First-principles data

Calculations on NiPt2Ti3 in P21/m, monoclinic with HSE06 hybrid DFT (remark: doubtful: it relaxed to a cell whose proportions differ from the given one's by over 8%) yield a ΔEf of -0.8 eV per atom.

Experimentally, SnS (Pnma) has a formation enthalpy of -100 kJ/mol (298 K). Calculations on SnS in P4/nmm, tetragonal (initialized in the P4/nmm phase) with PET-OMat-S (machine-learned potential) (remark: doubtful: it includes the strain energy of another functional's geometry) yield a ΔEf of -0.3 eV per atom.

Calculations on SiTe in Cm with r²SCAN+rVV10 yield a calculated direct band gap of 0.901 eV.

With DFT (PBEsol), we obtain for CsNaPdSe2 in Imm2 a volume of 28 Å³/atom.

Calculations on TiAgGa in P63/mmc with r2SCAN meta-GGA yield a volume of 16 Å³/atom.

With r2SCAN meta-GGA, we obtain for AlPt2Ti in P4/mmm, tetragonal ((001)-plane biaxial strain: -2%) a lowest optical phonon frequency at Γ (imaginary shown as negative) of 79.17 1/cm.

With DFT-LDA, we obtain for davemaoite (CaSiO3) in Pm-3m, cubic a hole conductivity effective mass (directional harmonic mean) of 0.857 mₑ.

With MACE-MPA-0 (machine-learned potential), we obtain for GaInAs2 in P3m1, trigonal a volume of 27 Å³/atom.

With DFT (PBEsol), we obtain for Co6Ge5Al in Cmmm a longitudinal sound velocity vl (polycrystalline) of 5.345 km s⁻¹, a vt (polycrystal) of 2.393 km s⁻¹ and a θD from the mean sound velocity of 353.0 K.

With HSE06 hybrid DFT, we obtain for ZrSn2Se5Te in P3m1, trigonal (remark: doubtful: it includes the strain energy of another functional's geometry) a ΔEf of -0.7 eV per atom.

With LMBJ, we obtain for In2ZrSnF10 in C2/m (remark: doubtful) a hole conductivity effective mass (directional harmonic mean) of 1.707 mₑ.

With OFR2, we obtain for VHf2Si2 in P4/mbm, tetragonal a ΔEf of -0.7 eV per atom.